{"formula": "rutile magnesium fluoride", "sg": "#136", "xc": "GLLB-SC", "calculated lowest direct band-gap energy E_dir [eV]": 12.41, "experiment": "optical gap 11.8 eV (single crystal)"}